Computed values

| crystal | space group | system | theory | remark | result |
|---|---|---|---|---|---|
| NdRuSi2 | P21/m | - | PBE | 4f moments left out | net spin moment 0.00 μ_B/atom |
| La2CCl2 | P-3m1 | nonmagnetic calculation | PBE | - | ΔHf -1.40 eV per atom |